First-principles data

Compound & Space group & Functional & net magnetization [μB per atom] \\
\hline
NbFe₄In & No. 216 & r2SCAN & 1.34 \\
NbV2Fe3 & P4/mmm & r2SCAN & 0.51 \\
Sc3PtC & Pm-3m & r2SCAN & 0.00 \\
KBa₂USe₅ & No. 71 & r²SCAN+rVV10 & 0.00 \\
Ba12Zn6Al & Im-3 & r2SCAN & 0.05 \\
Nb₂Mn₅AlB₂ & No. 127 & r2SCAN & 0.75 \\
TiFeRhSi & No. 216 & r2SCAN & 0.00 \\
AgMoF₆ & No. 2 & r²SCAN+U & 0.12 \\